1. Ca₃AlP₃ (Cmce), at 600 K: r²SCAN lattice thermal conductivity 1.6 W/(m K), isotopically pure lattice thermal conductivity 1.6 W/(m K), lattice thermal conductivity in 100 nm grains 1.3 W/(m K), lattice thermal diffusivity 0.95 mm²/s, isochoric heat capacity 1.72 MJ/(m³ K), heat capacity weighted anharmonic linewidth percent of frequency 4.3
2. diindium pentatelluride (In₂Te₅) (I4/m), at 600 K: r2SCAN+rVV10 lattice thermal conductivity (a) 1.1 W/(m K), lattice thermal conductivity (b) 1.1 W/(m K), lattice thermal conductivity (c) 1.4 W/(m K)
3. Sr₂CaAl₂P₄ (C2/m), at 300 K: r²SCAN lattice thermal conductivity 3.9 W/(m K), isotopically pure lattice thermal conductivity 3.9 W/(m K), lattice thermal conductivity in 100 nm grains 2.8 W/(m K), lattice thermal diffusivity 2.4 mm²/s, isochoric heat capacity 1.60 MJ/(m³ K), heat capacity weighted anharmonic linewidth percent of frequency 1.4
4. ZnS (P3m1), at 600 K: r²SCAN lattice thermal conductivity 11 W/(m K), isotopically pure lattice thermal conductivity 11 W/(m K), lattice thermal conductivity in 100 nm grains 5.6 W/(m K), lattice thermal diffusivity 5.1 mm²/s, isochoric heat capacity 2.06 MJ/(m³ K), heat capacity weighted anharmonic linewidth percent of frequency 4.1
5. Ba₅CrN₅ (C2/m), at 600 K: r2SCAN+rVV10 lattice thermal conductivity 1.4 W/(m K), isotopically pure lattice thermal conductivity 1.4 W/(m K), lattice thermal conductivity in 100 nm grains 1.1 W/(m K), lattice thermal diffusivity 0.89 mm²/s, isochoric heat capacity 1.61 MJ/(m³ K), heat capacity weighted anharmonic linewidth percent of frequency 5.8
6. MgFeAlO₄ (P4₁22), at 300 K: r2SCAN+U lattice thermal conductivity 21 W/(m K), isotopically pure lattice thermal conductivity 21 W/(m K), lattice thermal conductivity in 100 nm grains 8.9 W/(m K), lattice thermal diffusivity 7.1 mm²/s, isochoric heat capacity 2.91 MJ/(m³ K), heat capacity weighted anharmonic linewidth percent of frequency 1.1
7. AgMg₂WO₆ (P1), at 300 K: r²SCAN lattice thermal conductivity 3.7 W/(m K), isotopically pure lattice thermal conductivity 3.7 W/(m K), lattice thermal conductivity in 100 nm grains 2.7 W/(m K), lattice thermal diffusivity 1.3 mm²/s, isochoric heat capacity 2.81 MJ/(m³ K), heat capacity weighted anharmonic linewidth percent of frequency 3.2
8. CuCrSbO6 (P42nm), at 300 K: r2SCAN+U lattice thermal conductivity (a) 14 W/(m K), lattice thermal conductivity (b) 14 W/(m K), lattice thermal conductivity (c) 15 W/(m K)
9. ZnF₃ (R3̄c), at 300 K: r²SCAN (remark: metallic, and in good metals electrons carry most of the heat; the lattice part leaves out scattering by electrons, so may be too high) lattice thermal conductivity (a) 4.5 W/(m K), lattice thermal conductivity (b) 4.5 W/(m K), lattice thermal conductivity (c) 7.2 W/(m K)
10. MgCr₂SnSe₆ (R3), at 300 K: r²SCAN lattice thermal conductivity (a) 4.2 W/(m K), lattice thermal conductivity (b) 4.2 W/(m K), lattice thermal conductivity (c) 4.9 W/(m K)
11. zinc aluminum selenide (ZnAl₂Se₄) (I4̄), at 600 K: r²SCAN lattice thermal conductivity 4.4 W/(m K), isotopically pure lattice thermal conductivity 4.5 W/(m K), lattice thermal conductivity in 100 nm grains 2.7 W/(m K), lattice thermal diffusivity 2.6 mm²/s, isochoric heat capacity 1.67 MJ/(m³ K), heat capacity weighted anharmonic linewidth percent of frequency 1.8
12. Mn₃Cr₃O₈ (C2/m), at 600 K: r2SCAN+U lattice thermal conductivity 10 W/(m K), isotopically pure lattice thermal conductivity 10 W/(m K), lattice thermal conductivity in 100 nm grains 6.7 W/(m K), lattice thermal diffusivity 2.8 mm²/s, isochoric heat capacity 3.52 MJ/(m³ K), heat capacity weighted anharmonic linewidth percent of frequency 1.9
13. Hf₂ZrN₄ (Cmcm), at 600 K: r²SCAN lattice thermal conductivity (a) 8.9 W/(m K), lattice thermal conductivity (b) 4.6 W/(m K), lattice thermal conductivity (c) 4.0 W/(m K)
14. ScTaP (Pnma), at 600 K: r²SCAN (remark: metallic, and in good metals electrons carry most of the heat; the lattice part leaves out scattering by electrons, so may be too high) lattice thermal conductivity 7.7 W/(m K), isotopically pure lattice thermal conductivity 7.7 W/(m K), lattice thermal conductivity in 100 nm grains 4.9 W/(m K), lattice thermal diffusivity 3.2 mm²/s, isochoric heat capacity 2.38 MJ/(m³ K), heat capacity weighted anharmonic linewidth percent of frequency 1.0
15. Ga4CO4 (Cmc21), at 600 K: r²SCAN lattice thermal conductivity (a) 11 W/(m K), lattice thermal conductivity (b) 6.4 W/(m K), lattice thermal conductivity (c) 8.3 W/(m K)
16. BiRuS (P21/c), at 600 K: r²SCAN lattice thermal conductivity 7.4 W/(m K), isotopically pure lattice thermal conductivity 7.4 W/(m K), lattice thermal conductivity in 100 nm grains 3.4 W/(m K), lattice thermal diffusivity 3.6 mm²/s, isochoric heat capacity 2.05 MJ/(m³ K), heat capacity weighted anharmonic linewidth percent of frequency 1.4
17. Ti2Ni2SnSb (I-42d), at 300 K: r²SCAN (remark: metallic, and in good metals electrons carry most of the heat; the lattice part leaves out scattering by electrons, so may be too high) lattice thermal conductivity (a) 12 W/(m K), lattice thermal conductivity (b) 12 W/(m K), lattice thermal conductivity (c) 12 W/(m K)
18. CrSn(PO₄)₂ (P2₁/m), at 300 K: r2SCAN+U lattice thermal conductivity 4.5 W/(m K), isotopically pure lattice thermal conductivity 4.5 W/(m K), lattice thermal conductivity in 100 nm grains 3.0 W/(m K), lattice thermal diffusivity 2.0 mm²/s, isochoric heat capacity 2.21 MJ/(m³ K), heat capacity weighted anharmonic linewidth percent of frequency 1.9
19. BaRuSbO6 (P312), at 600 K: r²SCAN lattice thermal conductivity 3.2 W/(m K), isotopically pure lattice thermal conductivity 3.2 W/(m K), lattice thermal conductivity in 100 nm grains 2.7 W/(m K), lattice thermal diffusivity 1.3 mm²/s, isochoric heat capacity 2.48 MJ/(m³ K), heat capacity weighted anharmonic linewidth percent of frequency 2.7
20. NdZnPO (R3̄m), at 300 K: r²SCAN lattice thermal conductivity 9.6 W/(m K), isotopically pure lattice thermal conductivity 9.9 W/(m K), lattice thermal conductivity in 100 nm grains 5.1 W/(m K), lattice thermal diffusivity 4.6 mm²/s, isochoric heat capacity 2.06 MJ/(m³ K), heat capacity weighted anharmonic linewidth percent of frequency 1.8
21. CaHf(AsO₄)₂ (I4̄m2), at 600 K: r²SCAN lattice thermal conductivity 3.8 W/(m K), isotopically pure lattice thermal conductivity 3.8 W/(m K), lattice thermal conductivity in 100 nm grains 3.1 W/(m K), lattice thermal diffusivity 1.2 mm²/s, isochoric heat capacity 3.06 MJ/(m³ K), heat capacity weighted anharmonic linewidth percent of frequency 3.6
22. Sr₂Fe₂OSe₂F₂ (I4/mmm), at 600 K: r²SCAN lattice thermal conductivity 1.8 W/(m K), isotopically pure lattice thermal conductivity 1.8 W/(m K), lattice thermal conductivity in 100 nm grains 1.6 W/(m K), lattice thermal diffusivity 0.77 mm²/s, isochoric heat capacity 2.35 MJ/(m³ K), heat capacity weighted anharmonic linewidth percent of frequency 6.0
23. K₃MoO₃(PO₄) (C2/m), at 300 K: r²SCAN lattice thermal conductivity (a) 0.86 W/(m K), lattice thermal conductivity (b) 0.75 W/(m K), lattice thermal conductivity (c) 0.84 W/(m K)
24. Li₂Cu₂TeO₆ (C2/m), at 300 K: r²SCAN lattice thermal conductivity (a) 6.2 W/(m K), lattice thermal conductivity (b) 10 W/(m K), lattice thermal conductivity (c) 3.6 W/(m K)